Computed values

Task: estimate the DFT-r2SCAN result for GeSiON₂ (Cm, monoclinic).
Answer: bulk modulus B 118 GPa

Task: estimate the r²SCAN+rVV10 result for CdSn₂As₂ (Pc, monoclinic).
Answer: atomic volume 26.6 Å³/atom

Task: estimate the PET-MAD, harmonic, on a structure that the potential relaxed and DFT didn't result for Ba₂HfNbTe₆ (P3, trigonal).
Answer: lowest Γ-point optical phonon frequency from a machine-learned potential (negative if imaginary) 13 cm^-1, ML-potential frequency of the top Gamma-point phonon excluding the LO shift 212 cm^-1, MLIP minimum phonon frequency ω_min (negative if imaginary, otherwise 0) 0 cm^-1, maximum phonon frequency (machine-learning potential) 213 cm^-1, average phonon frequency from a machine-learning interatomic potential 90 cm^-1 and first phononic band gap edge ratio from a machine-learned interatomic potential (upper/lower, 1 when there is no gap) 1.17

Q: What does r²SCAN+U give for LiAlCr₄O₆ (C222, orthorhombic)?
A: The bulk modulus B is 138 GPa.

Q: What does DFT-r2SCAN give for FeAuSi2 (R-3m) (remark: the magnetic order is undecided)?
A: The magnetization M is 0.00 μB per atom.

Task: estimate the r²SCAN+rVV10 result for CsYSn4S10 (P-1).
Answer: monolayer ionization potential 7.31 eV and calculated bandgap difference ΔEg (isolated layer minus bulk crystal) 0.25 eV

Task: estimate the DFT-r2SCAN result for Ti₂Fe₄GeSb (P4/mmm, tetragonal).
Answer: magnetization M 0.00 μB per atom

Q: What does DFT-r2SCAN give for Zr₃Ti₂Mn₃ (R3m, rhombohedral)?
A: The atomic volume is 18.0 Å³/atom.

Q: What does DFT-HSE06 give for Rb₂KZrSeIF₄ (I4mm, tetragonal)?
A: The calculated energy band gap is 4.79 eV.

Task: estimate the r²SCAN+rVV10 result for AgCo₂InTe₆ (P2₁/c, monoclinic).
Answer: theoretical density 6.69 g/cm3, ΔE vs. competing phases 72 meV atom⁻¹, cohesion energy 3.25 eV/atom and total density of states (TDOS) at EF 0.39 per eV per atom

Q: What does DFT-r2SCAN give for MnAl₂Si (P6₃/mmc, hexagonal)?
A: The bulk modulus B is 132 GPa.

Q: What does DFT-r2SCAN give for LiZr₂S₃ (P6₃/mmc, hexagonal)?
A: The theoretical density is 4.47 g/cm3, the ΔE vs. competing phases is 20 meV atom⁻¹, the cohesion energy is 5.41 eV/atom and the total density of states (TDOS) at EF is 0.48 per eV per atom.

Q: What does DFT-r2SCAN give for P₄Se₂S₈ (I4₁/amd, tetragonal)?
A: The bulk modulus B is 4 GPa.

Task: estimate the r²SCAN+rVV10 result for copper pyrophosphate (Cu₂P₂O₇) (P-1, triclinic).
Answer: bulk modulus B 74 GPa

Q: What does DFT-r2SCAN give for MgMn₂B₄ (Immm, orthorhombic)?
A: The formation enthalpy is -0.28 eV/atom.

Task: estimate the DFT-r2SCAN result for Zn₃In₂N₄ (P4₂/nmc, tetragonal).
Answer: theoretical density 6.62 g/cm3, ΔE vs. competing phases 9 meV atom⁻¹, cohesion energy 3.20 eV/atom and total density of states (TDOS) at EF 0.00 per eV per atom

Task: estimate the DFT-r2SCAN result for In₂Al₃N₅ (Cmc2₁, orthorhombic).
Answer: calculated energy band gap 2.45 eV

Q: What does DFT-r2SCAN give for a CuCr₄VOS₇(10-14) slab (R3m, rhombohedral) (remark: may be polar)?
A: The surface energy σ is 1.09 J/m^2.

Task: estimate the r²SCAN+rVV10 result for the (103) surface of Sc4As3 (Pnma).
Answer: surface energy σ 1.35 J/m^2

Task: estimate the DFT-r2SCAN result for Sr₂GeO₃ (P-1, triclinic).
Answer: theoretical density 4.50 g/cm3, ΔE vs. competing phases 205 meV atom⁻¹ and cohesion energy 5.05 eV/atom

Q: What does r²SCAN+rVV10 give for Sc₃AsO₆ (P3, trigonal)?
A: The magnetization M is 0.00 μB per atom.

Task: estimate the DFT-r2SCAN result for LaCo₂Ni₃ (Pmma, orthorhombic).
Answer: magnetization M 0.71 μB per atom

Task: estimate the G0W0@r²SCAN (with r²SCAN's spin-orbit coupling added) result for Li2HgSnTe4 (Pmn21).
Answer: calculated lowest direct G₀W₀ quasiparticle gap including SOC 1.48 eV and smallest vertical gap minus band gap by single-shot GW including spin-orbit effects 0.00 eV

Task: estimate the r²SCAN+rVV10 result for nickel monocarbide (NiC) (P-3m1, trigonal) (remark: the magnetic order is undecided).
Answer: magnetization M 0.40 μB per atom